Computed values

- ThH2S in Pmmn, no. 59: r²SCAN bulk modulus B_0 77 GPa